- reaction of SnClI<sub>3</sub> with HI to form SnI<sub>4</sub> and HCl in the gas phase: ωB97X-D3(BJ) activation entropy ΔS‡ at 298 K and 1 bar for the singlet pathway from isolated reactants -146.9 J/(mol K), ZPE(TS) − ΣZPE(isolated reactants) for the singlet path -2.9 kJ/mol
- gas-phase reaction Rh(Me-amd)(CO)<sub>2</sub> + CH<sub>3</sub>SH → Rh(CH<sub>3</sub>S)(CO)<sub>2</sub> + HMe-amd, HMe-amd: N,N'-dimethylacetamidine, Me-amd: N,N'-dimethylacetamidinate: ωB97X-D3(BJ) activation entropy ΔS‡ at 298 K and 1 bar for the singlet pathway from isolated reactants -172.8 J/(mol K), ZPE(TS) − ΣZPE(isolated reactants) for the singlet path 3.8 kJ/mol
- gas-phase oxidative addition Ir(hfac)(CO)<sub>2</sub> + CH<sub>3</sub>CH<sub>2</sub>I → Ir(C<sub>2</sub>H<sub>5</sub>)(hfac)I(CO)<sub>2</sub>, hfac = 1,1,1,5,5,5-hexafluoropentane-2,4-dionate, hfac: hexafluoroacetylacetonate: ωB97X-D3(BJ) activation entropy ΔS‡ at 298 K and 1 bar for the singlet pathway from isolated reactants -168.0 J/(mol K), ZPE(TS) − ΣZPE(isolated reactants) for the singlet path -5.3 kJ/mol
- gas-phase reaction La(OMe)3 → LaH(OMe)2 + HCHO: PBE0-D3(BJ) (remark: not checked against measurements; the saddle lies below the separated products; a lower saddle may have been missed) single-step entropy of activation, ΔS‡, at 298 K and 1 bar 9 J/(mol K)
- reaction of NiCl<sub>2</sub> with PH<sub>3</sub> to form Ni(PH<sub>2</sub>)Cl and HCl in the gas phase: ωB97X-D3(BJ) S(TS) − S(separated reactants) at 298 K and 1 bar on the triplet path -121.6 J/(mol K), ΔE<sub>ZPE</sub> (triplet TS minus separated reactants) -4.4 kJ/mol